{"formula": "Pd2AgS", "sg": "P2_1/c, no. 14", "xc": "r²SCAN", "states at the Fermi level [per eV per atom]": 0.52}
{"formula": "RbNaTl2Cl8", "sg": "I-4, no. 82", "xc": "r²SCAN+rVV10", "energy above hull [meV/atom]": 26, "cohesive energy [eV/atom]": 2.80, "density [g/cm³]": 3.84, "formation energy with spin-orbit coupling [eV/atom]": -1.357}
{"formula": "YTcO4Br", "sg": "C2/m, no. 12", "xc": "r²SCAN", "energy above hull [meV/atom]": 27, "cohesive energy [eV/atom]": 5.51, "density [g/cm³]": 4.48}
{"formula": "CaLa4Mg5", "sg": "P4/mmm, no. 123", "xc": "r²SCAN", "volume [Å³/atom]": 31.6}
{"formula": "PtCuZn4", "sg": "C2/m, no. 12", "xc": "r²SCAN", "unscreened plasma energy of free electrons [eV]": 7.82, "least unscreened plasma energy over polarisations [eV]": 7.48, "lowest plasmon [eV]": 14.28, "plasmonic quality −ε1/ε2 at 633 nm": 0.94, "sunlight absorbed by an opaque piece [%]": 24, "daylight through a 10 nm film [%]": 31}
{"formula": "Cr5O9", "sg": "P-1", "xc": "r²SCAN+U", "resistivity times mean free path along worst axis [×10⁻¹⁶ Ω m²]": 110, "spin polarisation of current [%]": 100}
{"formula": "CsCuH2F8", "sg": "C2/m, no. 12", "xc": "r²SCAN", "energy above hull [meV/atom]": 56, "cohesive energy [eV/atom]": 2.98, "density [g/cm³]": 3.16}
{"formula": "MgMn3Fe3P4", "sg": "P-6m2", "xc": "r²SCAN", "electrons per atom (filled shells, Mn 3d)": 5.8, "band centre from the Fermi level (filled shells, Mn 3d) [eV]": -2.85, "electrons per atom (filled shells, Fe 3d)": 7.1, "band centre from the Fermi level (filled shells, Fe 3d) [eV]": -2.12, "electrons per atom (filled shells, P 3p)": 3.9, "band centre from the Fermi level (filled shells, P 3p) [eV]": -5.12}
{"formula": "Ba4InNbO8", "sg": "Cmmm, no. 65", "xc": "r²SCAN", "electrons per atom (filled shells, Nb 4d)": 2.6, "band centre from the valence band top (filled shells, Nb 4d) [eV]": -3.36, "electrons per atom (filled shells, O 2p)": 5.2, "band centre from the valence band top (filled shells, O 2p) [eV]": -1.55}
{"formula": "PuHSe", "sg": "P-6m2, no. 187", "xc": "r²SCAN", "band centre from the Fermi level (filled shells, Se 4p) [eV]": -3.04}
{"formula": "ZnGa2Te2Se2", "sg": "P1, no. 1", "xc": "r²SCAN+rVV10", "elastic constant (C45) [GPa]": -0.1, "elastic constant (C46) [GPa]": 0.7, "elastic constant (C56) [GPa]": 0.1}
{"formula": "CoScF5", "sg": "C2/c, no. 15", "xc": "HSE06", "computed least direct gap [eV]": 5.35}